According to r2SCAN+rVV10, rhombohedral ordered Sr0.375Ca0.625Te (R-3m) has a shortest Ca–Te distance of 3.18 angstrom and a shortest Sr–Te distance of 3.29 angstrom. At the r2SCAN+U level, Ce2NCl3 (Ibam) shows a shortest Ce–N distance of 2.33 angstrom and a shortest Ce–Cl distance of 2.87 angstrom. According to DFT-r2SCAN, tetragonal LaNi2P2 (I4/mmm) has a shortest Ni–P distance of 2.25 angstrom and a shortest La–P distance of 3.15 angstrom. At the r2SCAN+rVV10 level, La3CuSiSe7 (P63) shows a shortest Si–Se distance of 2.25 angstrom, a shortest Cu–Se distance of 2.37 angstrom and a shortest La–Se distance of 2.98 angstrom. At the DFT-r2SCAN level, K2ZrSi3O9 (P63/m) shows a shortest Si–O distance of 1.60 angstrom, a shortest Zr–O distance of 2.09 angstrom and a shortest K–O distance of 2.81 angstrom. According to r2SCAN+rVV10, rhombohedral KSmTe2 (R-3m) has a shortest Sm–Te distance of 3.15 angstrom and a shortest K–Te distance of 3.49 angstrom. At the DFT-r2SCAN level, Ba4InSbO8 (Cmmm) shows a shortest Sb–O distance of 1.99 angstrom, a shortest In–O distance of 2.12 angstrom and a shortest Ba–O distance of 2.58 angstrom. At the DFT-r2SCAN level, chopinite Mg3O8P2 shows a shortest P–O distance of 1.53 angstrom and a shortest Mg–O distance of 2.00 angstrom. At the DFT-r2SCAN level, orthorhombic C2CaO6Sr (Pmc21) shows a shortest C–O distance of 1.26 angstrom, a shortest Ca–O distance of 2.37 angstrom and a shortest Sr–O distance of 2.56 angstrom. According to DFT-r2SCAN, triclinic Ba2Na2O2S4U (P-1) has a shortest U–O distance of 1.90 angstrom, a shortest Na–O distance of 2.39 angstrom, a shortest U–S distance of 2.67 angstrom and a shortest Ba–O distance of 2.79 angstrom. At the DFT-r2SCAN level, hexagonal HoRh3Si2 (P6/mmm) shows a shortest Rh–Si distance of 2.41 angstrom and a shortest Ho–Si distance of 3.16 angstrom. According to DFT-r2SCAN, rhombohedral O3SnSr (R-3) has a shortest Sn–O distance of 2.07 angstrom and a shortest Sr–O distance of 2.43 angstrom. According to r2SCAN+rVV10, cubic As4Th3 (I-43d) has a shortest Th–As distance of 3.02 angstrom. At the r2SCAN+rVV10 level, PbIBr (Pnma) shows a shortest Pb–Br distance of 2.98 angstrom and a shortest Pb–I distance of 3.21 angstrom. At the r2SCAN+U level, trigonal CaCo2F6 (P-31m) shows a shortest Co–F distance of 2.04 angstrom and a shortest Ca–F distance of 2.27 angstrom. At the DFT-r2SCAN level, MgV2O6 (C2/m) shows a shortest V–O distance of 1.63 angstrom and a shortest Mg–O distance of 2.03 angstrom.